CuFeLa₂O₆ (P2₁/c, no. 14) by r2SCAN+U → valence band effective density of states Nv at room temperature 2.9e+19 per cm³, E(VB) − E(VB−1) in the spin channel of the valence-band maximum 0.00 eV, energy separation between the spin-up and spin-down valence-band maxima 0.29 eV
ScAu6Si2 (P4/mmm) by r2SCAN meta-GGA → Bader volume averaged over Sc sites 12.2 Å^3, Bader volume averaged over Au sites 19.7 Å^3, Bader volume averaged over Si sites 13.8 Å^3
CoO₆RhSr₃ (C2/c, no. 15) by r2SCAN+U → hull distance 0.0 meV per atom, theoretical density 5.87 g/cc
ordered Zr₀.₅Ti₀.₅Fe₂ (F4̄3m, no. 216) by r2SCAN+SOC → mL(Zr) with spins along the a direction -0.010 μB, mL(Ti) with spins along the a direction -0.020 μB, mL(Fe) with spins along the a direction 0.036 μB
Pt₂SbSnSr (P2₁/m, no. 11) by r2SCAN meta-GGA → absorption cross section per particle volume (C_abs/V) for a small sphere immersed in water, 400 to 700 nm 27 μm²/μm³, absorption cross section per particle volume (C_abs/V) for a small sphere immersed in water, 700 to 1350 nm 6.4 μm²/μm³
Ba₄MgO₁₂U₃ (C2/m, no. 12) by HSE06 hybrid DFT → theoretical VBM–CBM gap 1.75 eV
CuTi5S10 (P-1) by r2SCAN meta-GGA → PDOS(EF) of copper 3d orbitals per eV per atom of Cu 0.14, PDOS(EF) of titanium 3d orbitals per eV per atom of Ti 0.89, PDOS(EF) of sulfur 3p orbitals per eV per atom of S 0.095
ScRhCuSn (F-43m) by r2SCAN meta-GGA → mean Bader charge on scandium atoms 1.55 e, mean Bader charge on rhodium atoms -1.27 e, mean Bader charge on copper atoms -0.32 e, mean Bader charge on tin atoms 0.04 e
GeNaNd₃S₇ (P6₃, no. 173) by r2SCAN meta-GGA (remark: 4f levels left out) → band gap pressure coefficient -20.6 meV/GPa, theoretical band-gap deformation potential dE_g/d ln V 1.39 eV, theoretical slope of the minimum direct gap vs. ln(V/V0) 0.88 eV, bulk modulus (K) 67.4 GPa
BiCl₆Mn (C2, no. 5) by r2SCAN+U+rVV10 shifted to the HSE06 gap → refractive index at 589 nm for light polarized nearly perpendicular to the ab plane 1.87, index of refraction for b-polarized light (589 nm) 2.06, refractive index for 589 nm light polarised at an angle of 4° to the a-axis 2.18
CuO₈P₂SrZn (P1̄, no. 2) by r2SCAN meta-GGA → atomic volume 11.7 Å^3/atom
CGeHf₃N (P3̄m1, no. 164) by r2SCAN meta-GGA → 2p orbital population per C atom (occupied states) 3.3, carbon 2p band centre (filled states only, Fermi level at zero) -3.62 eV, 2p orbital population per N atom (occupied states) 4.1, nitrogen 2p band centre (filled states only, Fermi level at zero) -5.77 eV
CaLaRh₂ (Fm3̄m, no. 225) by r2SCAN meta-GGA → theoretical VBM–CBM gap 0.00 eV
AuGeLaZn₂ (Imm2, no. 44) by r2SCAN meta-GGA → reflectivity at 450 nm 53 %, reflectivity at 550 nm 52 %, reflectivity at 633 nm 50 %, reflectivity at 650 nm 51 %
Cu₅Nd₅O₁₃ (P2/m, no. 10) by r2SCAN meta-GGA → PDOS(EF) of neodymium 5d orbitals per eV per atom of Nd 0.007, PDOS(EF) of copper 3d orbitals per eV per atom of Cu 0.25, PDOS(EF) of oxygen 2p orbitals per eV per atom of O 0.10
CuIr₂Zn₃ (Cmmm, no. 65) by r2SCAN meta-GGA → atomic volume 13.2 Å^3/atom